Simulation summary

Ag2RaS4Sn [P3_121] by DFT-r2SCAN → enthalpy of formation -0.91 eV/atom
As4CoFe4 [Cm] by DFT-r2SCAN → enthalpy of formation -0.09 eV/atom
ScTaN [P4/nmm] by DFT-r2SCAN → enthalpy of formation -1.41 eV/atom
Si5Ti11 [I422] by DFT-r2SCAN → enthalpy of formation -0.64 eV/atom
niobium monotelluride [P-6m2] by r²SCAN+rVV10 → enthalpy of formation -0.24 eV/atom
CaCdGe2N4 [I-4] by r²SCAN+rVV10 → enthalpy of formation -0.50 eV/atom
Cm3TaO7 [Ama2] by DFT-r2SCAN → enthalpy of formation -3.48 eV/atom
Zr24Au10C12PS [P21/m] by DFT-r2SCAN → enthalpy of formation -0.85 eV/atom